Task: estimate the DFT-r2SCAN result for PrAgAs2 in Pnma.
Answer: nearest-neighbour As–As distance 2.58 angstrom, Ag–As nearest-neighbor distance 2.76 angstrom and Pr–As nearest-neighbor distance 3.06 angstrom

Task: estimate the DFT-r2SCAN result for Ca2Pd2Al in Fdd2.
Answer: interband contribution to ε2 at 0.5 eV 96, interband contribution to ε2 at 0.75 eV 64, interband contribution to ε2 at 1 eV 39, interband contribution to ε2 at 1.25 eV 25, interband contribution to ε2 at 1.5 eV 20 and interband contribution to ε2 at 2 eV 9.2

Task: estimate the r2SCAN+rVV10 result for RbTbSnBr6 in P312.
Answer: mean atomic volume 38 Å3/atom

Task: estimate the DFT-r2SCAN result for trigonal Ba2Pd4InGe in P-3m1, #164.
Answer: per-atom electron population of the occupied In(5p) states 2.3, DOS-weighted average of E − EF over occupied In 5p states -2.61 eV, per-atom electron population of the occupied Ge(4s) states 1.5, DOS-weighted average of E − EF over occupied Ge 4s states -8.75 eV, per-atom electron population of the occupied Ge(4p) states 3.2 and DOS-weighted average of E − EF over occupied Ge 4p states -2.81 eV

Task: estimate the r2SCAN+U result for double perovskite Sr2NiReO6.
Answer: interband contribution to ε2 at 0.5 eV 1.6, interband contribution to ε2 at 0.75 eV 0.32, interband contribution to ε2 at 1 eV 0.05, interband contribution to ε2 at 1.25 eV 0.00, interband contribution to ε2 at 1.5 eV 0.00 and interband contribution to ε2 at 2 eV 0.01

Q: What does DFT-r2SCAN give for orthorhombic CaCu2Ga5 in Immm, #71?
A: The absolute value of eQV_zz/h at the copper nucleus is 7.26 MHz and the highest Cu NQR frequency is 3.78 MHz.

Q: What does DFT-r2SCAN give for monoclinic Ca4Pt2In5 in P2/m, #10?
A: The Fermi-level DOS projected onto Ca 3d orbitals (per eV per Ca atom) is 0.29, the Fermi-level DOS projected onto Pt 5d orbitals (per eV per Pt atom) is 0.18, the Fermi-level DOS projected onto In 5s orbitals (per eV per In atom) is 0.050 and the Fermi-level DOS projected onto In 5p orbitals (per eV per In atom) is 0.59.

Q: What does r2SCAN+U give for monoclinic Pb3Cu3(PO4)4 in C2/c, #15?
A: The Cu spin moment magnitude (with SOC) is 0.74 μB and the total ms (with SOC) is 1.00 μB per formula unit.

Task: estimate the DFT-r2SCAN result for tetragonal Ni5Zn2Si in I4/mmm, #139.
Answer: interband contribution to ε2 at 3 eV 8.8 and interband contribution to ε2 at 5 eV 11

Task: estimate the DFT-r2SCAN result for hexagonal ordered Mg7Ga0.5Al0.5 in P-6m2, #187.
Answer: Re(ε) at 633 nm -34 and imaginary part of the dielectric function at 633 nm 13

Q: What does r2SCAN+U give for monoclinic Ni3Co3Te2O16 in Cm, #8?
A: The saturation magnetization is 0.047 T and the Fermi-level spin polarization is 100 %.

Q: What does r2SCAN+rVV10 give for monoclinic HgMnGa4Se8 in C2, #5?
A: The E above hull is 0.0 meV atom⁻¹, the cohesive energy Ec is 3.39 eV/atom, the mass density is 5.52 g/cm3 and the spin-orbit-corrected formation energy per atom is -0.684 eV/atom.